Computed values

amorphous InGaZnO₄ quenched at 3 K/ps, In atom (neighbours O at 2.02, 2.07, 2.12, 2.22 and 2.25 Å; nearest metal Ga at 3.07 Å; 2.33 Å from the defect) at an O vacancy (charge +2; the missing O was bonded to 3 In and 1 Zn; nearest metals In at 2.2 Å, In at 2.3 Å, In at 2.6 Å, Zn at 2.7 Å and Ga at 3.1 Å) / HSE06 ΔSCF on r2SCAN geometries (remark: not checked against measurements; a learned potential made the glass; without the cell's charged background, about 0.2 eV higher per unit of positive charge) / core-electron binding energy shift ΔCEBE of In 3d from the In mean in the defect-free film: 0.30 eV